Computed values

In₃GaN₂Sb₂ [#6] | DFT (PBEsol) | mean bond length between the N site and its 4 nearest neighbours: 2.075 angstrom
In₈Al₂N₈BiSb [#6] | r2SCAN meta-GGA | mean bond length between the N site and its 4 nearest neighbours: 2.180 angstrom
Ga₂Al₂NSb₃ [#5] | r2SCAN meta-GGA | mean bond length between the N site and its 4 nearest neighbours: 1.984 angstrom